Calculated properties

When a substrate-free ZrO2 film with a thickness of 6 cation layers, cut parallel to the (100) plane of the polar Pca21 crystal (polar axis along c, under +3% biaxial strain, clean surfaces) is calculated with one-shot HSE06 on r²SCAN+rVV10 orbitals and geometries (remark: not checked against measurements; it may have no barrier to the lower form; only metastable), the specific surface energy (mean of both faces, relative to the equally strained crystal) is 1.5 J/m² and the energy difference ΔE relative to the undeformed monoclinic (P21/c) bulk crystal is 567.8 meV per cation.
When a substrate-free HfO2 film with a thickness of 6 cation layers, cut parallel to the (010) plane of the polar Pca21 crystal (polar axis along c, 2 O per surface replaced by 2 F each, per 26 Å² cell) is calculated with r²SCAN on r²SCAN+rVV10 geometries (remark: not checked against measurements), the specific surface energy (mean of both faces, relative to the crystal and free HF and H2O at 0 K) is -1.2 J/m², the E − E_ref (ref.: bulk monoclinic P21/c with isolated HF and H2O at 0 K) is -265.2 meV per cation, the relative energy of the parent bulk polymorph, referenced to bulk monoclinic P21/c is 61.7 meV per cation, the formation energy of the F-substituted slab from the clean slab and HF with loss of H2O, per O replaced by 2 F (negative if favourable) is -2.690 eV and the size of the vacuum-level shift from one face to the other is 0.00 eV.
We ran r²SCAN on r²SCAN+rVV10 geometries on an unsupported 8-cation-layer Hf0.5Zr0.5O2 (110) slab cleaved from the monoclinic P21/c phase (alternating Hf and Zr planes, 3 H2O adsorbed per 38 Å² cell on each surface) (remark: the same calculation in r2SCAN+rVV10 missed its lab check) and found that its specific surface energy (mean of both faces, relative to the crystal and free H2O at 0 K) is -0.3 J/m² and its binding energy per adsorbed H2O relative to the pristine film (negative for favorable binding) is -1.505 eV.